First-principles data

crystal & symmetry & system & method & remark & result \\
\hline
V$_{2}$N & P-31m, No. 162 & dissolved Al, rich limits from the elemental reference phases or the onset of spontaneous vacancy formation, neglecting secondary compound phases & RPBE on r2SCAN geometries & not checked against measurements & equilibrium activation energy for diffusion by the interstitial mechanism, relative to its most stable site (V-rich limit) 5.44 eV; equilibrium activation energy for diffusion by the interstitial mechanism, relative to its most stable site (N-rich limit) 6.71 eV \\
Ta$_{4}$N$_{3}$ & I4/mmm, No. 139 & dissolved Cu, ordered alloy, X-rich limits defined by the elements or vacancy instability, phase diagram restricted to this compound and its elements & RPBE on r2SCAN geometries & not checked against measurements; this route is in doubt & equilibrium activation energy for diffusion by the interstitial mechanism, relative to its most stable site (Ta-rich limit) 6.18 eV; equilibrium activation energy for diffusion by the interstitial mechanism, relative to its most stable site (N-rich limit) 6.27 eV \\
HfN & Fm-3m, No. 225 & dissolved Ta, rich limits from the elemental reference phases or the onset of spontaneous vacancy formation, neglecting secondary compound phases & RPBE on r2SCAN geometries & not checked against measurements & equilibrium activation energy for diffusion by the interstitial mechanism, relative to its most stable site (Hf-rich limit) 11.51 eV; equilibrium activation energy for diffusion by the interstitial mechanism, relative to its most stable site (N-rich limit) 12.27 eV \\